Simulation summary

clean (101) face of TiO₂ in the anatase structure, surface Ti atom (bonded to 5 O, and to N of the adsorbate; 0.6 Å below the adsorbate-free surface's top heavy atom) beside intact adsorbed SiMe3(NMe2), adsorbed at an areal density of 0.86/nm² by r²SCAN+rVV10 → min. Ti-O bond distance 1.83 Å, maximum bond distance r_max(Ti–O) 2.07 Å, Ti–N(ads) bond length 2.39 Å